First-principles data

- KMgBiI6 (P312, trigonal), +0.5% biaxial strain parallel to (0001): r2SCAN+rVV10 energy relative to the unstrained cell 0.193 meV/atom, mean in-plane stress, positive in tension 0.158 GPa
- MgZnTe2 (Pmn21), +3% uniaxial strain along [100], other dimensions held: PBEsol energy relative to the unstrained cell 4.967 meV/atom, uniaxial stress, positive in tension 1.933 GPa
- perovskite bismuth indate (Pna21, orthorhombic), +1.6% strain along [010], no Poisson relaxation: r²SCAN energy relative to the unstrained cell 1.718 meV/atom, uniaxial stress, positive in tension 2.897 GPa
- GeSi12C (R3m), +0.5% biaxial strain in the (0001) plane: MACE-MPA-0 (machine-learned potential) energy relative to the unstrained cell 0.563 meV/atom, mean in-plane stress, positive in tension 0.933 GPa
- In3Al2Sb3As2 (Cm), -1% biaxial strain in the (001) plane: MACE-MPA-0 (machine-learned potential) energy relative to the unstrained cell 1.351 meV/atom, mean in-plane stress, positive in tension -0.712 GPa
- Li2MnSnSe4 (I-4, tetragonal), (110) plane strained biaxially by +3%, remaining dimensions unchanged: PET-OMat-S (machine-learned potential) energy relative to the unstrained cell 9.819 meV/atom, mean in-plane stress, positive in tension 1.876 GPa
- TiTaNiCu2 (P4/nmm, tetragonal), (110) plane strained biaxially by -3.6%, remaining dimensions unchanged: EAM (force field) (remark: doubtful: it relaxed to a cell whose proportions differ from the given one's by over 8%) energy relative to the unstrained cell 35.28 meV/atom, mean in-plane stress, positive in tension -12.16 GPa
- ordered Ga0.625Al0.375Se0.875S0.125 (P3m1, trigonal), sheared by +1.5% between the [11-20] and [0001] axes: PET-OMat-S+D3(BJ) (machine-learned potential) energy relative to the unstrained cell 0.135 meV/atom, shear stress 0.124 GPa
- V3Mo4 (I4/mmm, tetragonal), +0.75% biaxial strain parallel to (110): PET-OMAD-S (machine-learned potential) energy relative to the unstrained cell 1.351 meV/atom, mean in-plane stress, positive in tension 1.972 GPa
- In6AlAs6P (R3m, rhombohedral), (0001) plane strained biaxially by -3%, remaining dimensions unchanged: PET-MAD-S 1.6 (machine-learned potential) energy relative to the unstrained cell 23.10 meV/atom, mean in-plane stress, positive in tension -4.828 GPa
- AgCuAu3Sn3 (P3m1, trigonal), +3% biaxial strain parallel to (10-10): r²SCAN (remark: doubtful) energy relative to the unstrained cell 7.736 meV/atom
- KErO2 (R-3m, rhombohedral), uniaxially strained by -0.8% along [0001]: PET-OMat-S (machine-learned potential) energy relative to the unstrained cell 0.447 meV/atom, uniaxial stress, positive in tension -1.103 GPa
- Hg5ZnS2Te4 (P3m1), +1% uniaxial strain along [1-100]: Stillinger-Weber (force field) energy relative to the unstrained cell 0.424 meV/atom, uniaxial stress, positive in tension 0.466 GPa
- NaLaTi2O6 (sodium lanthanum titanate) (P4/mmm, tetragonal), -1% biaxial strain parallel to (100): PBEsol energy relative to the unstrained cell 3.220 meV/atom, mean in-plane stress, positive in tension -4.255 GPa
- gamma-CuTi-type TiAg, uniaxially strained by -0.8% along [110]: PET-OMAD-S (machine-learned potential) energy relative to the unstrained cell 0.064 meV/atom, uniaxial stress, positive in tension -0.159 GPa
- ordered MgTiIrIn0.5Al0.5 (P-4m2, tetragonal), +0.5% biaxial strain parallel to (001): MACE-MPA-0 (machine-learned potential) energy relative to the unstrained cell 0.231 meV/atom, mean in-plane stress, positive in tension 0.458 GPa